DFT results

1. Sc$_{2}$AgSn (Fm$\bar{3}$m): r2SCAN meta-GGA (remark: without LO-TO splitting) highest Γ-point phonon frequency 208 1/cm
2. Sc$_{2}$SbBi (P6$_{3}$/mmc), at 4 gigapascals: PET-OMat-S (machine-learned potential) (remark: without LO-TO splitting) highest Γ-point phonon frequency 252 1/cm
3. Al$_{2}$PTaO$_{8}$ (Cmmm): r2SCAN+D3(BJ) (remark: without LO-TO splitting) highest Γ-point phonon frequency 950 1/cm
4. Co$_{8}$Al$_{3}$C (P422), constrained to the W$_{8}$Al$_{3}$C lattice: r2SCAN meta-GGA (remark: without LO-TO splitting) highest Γ-point phonon frequency 554 1/cm